Relaxed structures from a DFT study of one impact of a neutral 25 eV Ar atom on fluorinated monoclinic HfO2(-111), with 18.3 F per nm²; on a line that passes 1.72 Å from F 1.0 Å above the top and 1.09 Å from Hf 0.5 Å below the top

They can include metastable forms, forms that only their symmetry keeps from distorting, and reference structures, such as a clean host or a free molecule. Many lattices were held, and may come from another functional. Learned potentials proposed many of the starting structures, and made any amorphous part.

A slab after an impact (48 F, 36 Hf and 48 O atoms), relaxed in r2SCAN with the first 45 atoms held:
132
Lattice="11.8704 0 0 -4.9449 11.0328 0 0 0 24.8" pbc="T T F"
F 9.338 1.95 2.002
F 3.736 5.632 2
F -1.868 9.308 2
F 6.496 1.331 2.55
F 0.893 5.012 2.549
F 7.156 8.689 2.55
F 2.478 2.905 2.79
F 8.741 6.584 2.793
F 3.136 10.257 2.793
F -0.059 2.375 2.91
F 6.208 6.051 2.912
F 0.603 9.726 2.913
F 7.902 3.656 3.112
F 2.297 7.333 3.113
F -3.308 11.009 3.113
F 10.588 0.273 3.436
F 4.982 3.952 3.436
F -0.624 7.63 3.437
O 4.238 0.622 3.831
Hf 9.644 2.478 3.787
O -1.368 4.301 3.831
Hf 4.039 6.155 3.787
O 4.898 7.978 3.832
Hf -1.566 9.832 3.787
Hf 6.326 0.195 4.047
Hf 0.721 3.875 4.045
Hf 6.986 7.552 4.046
Hf 3.796 2.488 4.232
Hf -1.809 6.166 4.234
Hf 4.457 9.844 4.234
F 8.348 0.873 4.5
F 2.743 4.551 4.499
F -2.862 8.229 4.502
Hf 0.484 0.349 4.714
Hf 6.749 4.027 4.713
Hf 1.144 7.705 4.713
F 1.806 2.053 4.871
O 5.873 2.157 4.941
F 8.072 5.729 4.874
O 0.267 5.835 4.941
F 2.467 9.407 4.875
O 6.533 9.512 4.942
O -0.677 2.062 5.205
O 5.588 5.74 5.205
O -0.017 9.419 5.206
O 8.513 3.243 5.436
O -2.71 10.589 5.442
O 2.893 6.928 5.465
O 3.789 2.887 6.201
O -1.796 6.538 6.187
O 4.464 10.26 6.174
O 6.572 0.235 6.491
O 7.265 7.537 6.486
O 1.018 3.869 6.553
O 0.197 0.233 6.815
O 6.484 3.938 6.816
O 0.877 7.59 6.822
Hf 5.437 1.985 7.129
Hf -0.073 5.647 7.099
Hf 6.136 9.335 7.131
O 4.187 0.403 7.315
Hf -0.287 2.283 7.333
O -1.365 4.09 7.347
Hf 5.98 5.987 7.309
O 4.879 7.77 7.265
Hf 0.351 9.658 7.288
O 4.025 5.369 7.435
O 9.606 1.689 7.467
Hf 8.547 3.488 7.461
Hf 2.955 7.162 7.542
O -1.619 9.007 7.459
Hf -2.704 10.788 7.494
Hf 8.361 0.121 7.698
Hf -2.868 7.456 7.723
Hf 2.782 3.799 7.814
O 2.39 9.25 7.943
O 1.737 1.775 8.044
O 8.083 5.506 8.035
O 7.227 1.95 8.327
O 1.66 5.602 8.407
O -4.012 9.219 8.353
O 4.397 2.851 8.745
O -1.096 6.591 8.655
O 5.073 10.246 8.679
O 0.286 9.699 9.337
O -0.396 2.274 9.418
O 6.093 6.317 9.367
O 8.848 3.558 9.583
O 3.471 7.705 9.61
O -2.362 10.876 9.596
O 7.916 0.026 9.849
O 2.173 3.467 9.86
F 6.309 3.857 9.877
O -3.149 7.309 9.897
Hf 1.434 1.586 10.148
O 3.768 5.264 10.068
F 0.94 7.349 10.077
Hf 2.143 9.166 10.053
F 5.588 0.974 10.184
F -0.13 4.73 10.241
Hf 7.765 5.413 10.153
F -4.864 10.944 10.207
Hf 7.454 2.073 10.441
Hf -1.088 6.994 10.584
F 6.067 8.69 10.595
Hf 1.852 5.402 10.674
Hf -3.617 9.236 10.686
Hf 4.955 10.65 10.739
Hf 4.304 3.489 10.762
Hf -0.745 10.668 11.037
Hf 10.405 3.222 11.064
Hf 4.86 6.844 11.055
O 9.313 1.532 11.2
F 3.351 1.719 11.224
O -1.57 8.814 11.157
F -2.22 5.428 11.255
F 3.629 9.387 11.583
F 0.38 2.307 11.741
F 8.003 3.736 11.714
F 6.972 6.317 11.709
F 1.032 9.637 11.701
F 5.906 2.495 11.822
F -3.026 10.947 11.807
F 2.807 6.742 11.859
F 5.084 4.928 12.011
F 0.205 6.253 12.002
F 2.62 4.132 12.101
F 7.961 8.552 12.404
F 5.875 10.676 12.408
F 5.009 7.572 12.795
F 4.408 0.104 12.858
F -1.354 3.67 12.893
